compound & symmetry & system & theory & remark & result & expt. \\
\hline
BaAu(100) slab & Pnma & 12.4 Å thick film & HSE06 & - & work function 2.0 eV & - \\
Ti$_3$V$_2$C$_5$ & C2/m & - & PET-OMAD-S (machine-learned potential) & - & volume 9 Å³/atom & - \\
Sr2Cu & I4/mcm & (101) surface, 7.7 Å film & r2SCAN & - & density of states within about 0.2 eV of the Fermi level 0.716 states/eV per atom & - \\
SnC & R-3m & (11-20) surface, 3.5 Å film & r2SCAN & - & work function 3.7 eV & - \\
CoNiCu$_2$ & P$\bar{6}$m2 & - & PBEsol & - & volume 11 Å³/atom & - \\
Sc$_5$Ru$_4$Au & P4/mmm & - & r2SCAN & - & density of states within about 0.2 eV of the Fermi level 0.511 states/eV per atom & - \\
Zr$_6$RuTe$_2$ & P31m & neutral Ru on the Zr site (14-fold site), 27 atoms per supercell & r2SCAN & - & density of states within about 0.4 eV of the Fermi level 0.699 states/eV per atom & - \\
Sr$_5$Pt$_2$Sn & Fmmm & Ni substitutional on Pt, site fraction 1/8 & HSE12s & - & density of states within about 0.4 eV of the Fermi level 0.500 states/eV per atom & - \\
Ta$_2$PtAl$_3$ & R$\bar{3}$m & neutral Pt vacancy defect, 24 atoms per supercell & HSE06 & - & density of states within about 0.4 eV of the Fermi level 0.374 states/eV per atom & - \\
Ba2BiTaO6 & R-3 & Pd substituting for Bi, 1 in 4 & optB88-vdW & doubtful: it includes the strain energy of another functional's geometry & substitution energy 2.4 eV & - \\
AlB6N4P3 & R3m & Ge substituting for B (site 2 of 6), 16.7% Ge & r2SCAN & - & mean distance from the doped site to its nearest neighbour 2.007 Å; change in volume per atom 11.82 % & - \\
CaTiN2 & Pmmn & Se substituting for N (6-fold site), 1 in 16 & HSE06 & - & computed widest gap near the Fermi level 1.524 eV; computed gap between filled and empty levels 0.000 eV & - \\
Hf$_3$Zr$_2$N$_4$(110) slab & C2/m & 12.1 Å thick film & r2SCAN & - & surface energy 2.6 J/m2 & - \\
FeGaGe(010) slab & Fddd & 6.4 Å thick film & PBEsol & - & density of states within about 0.2 eV of the Fermi level 0.798 states/eV per atom; spin polarisation near the Fermi level -38.02 %; largest spin moment on one atom 1.649 μB & - \\
zincblende cadmium monosulfide & F$\bar{4}$3m & - & r2SCAN & - & lattice constant a 5.887 Å & a = 5.818 Å (β (cubic)) \\
ordered Hf$_{0.5}$Ti$_{0.5}$S$_2$(100) slab & P2$_1$ & 5.8 Å thick film & HSE06 & - & ionization energy 5.9 eV & - \\